DFT results

OFR2 gives MoRu4Co3 (Cmm2) (at p = 3 GPa) a net magnetic moment μ of 0.3 μB/atom.